Simulation summary

Ba2GeO5Pb [P2_1] was studied in r2SCAN, where its volume equals 17.8 Å³ per atom. Ge15Se8Te8Ti [P1] was studied in r2SCAN, where its computed band gap equals 0.31 eV. Within r2SCAN+rVV10, the gallium aluminum antimonide GaAl2Sb3 [Cc] is found to have a computed least direct gap of 1.28 eV and a computed band gap with spin-orbit coupling of 1.06 eV. Within r2SCAN+rVV10, an intermetallic MnRh3(111) slab [Pm-3m] is found to have a work function of 4.90 eV. the sodium scandium chloride Na3ScCl6 [P2_1/c] was studied in r2SCAN+rVV10, where its computed band gap equals 4.47 eV. A (131) slab of magnesium tantalum nitride MgTa2N4 [Cmcm] was studied in r2SCAN, where its surface energy equals 1.67 J/m². Within r2SCAN, the strontium platinum silicide SrPtSi [P2_13] is found to have a density of 7.48 g/cm³, an energy above competing phases of -153 meV/atom, a cohesive energy of 5.14 eV/atom and a states at Fermi level of 0.17 per eV per atom. Within r2SCAN+rVV10, the chromium titanium sulfide CrTi3S8 [R-3m] is found to have a volume of 19.4 Å³ per atom.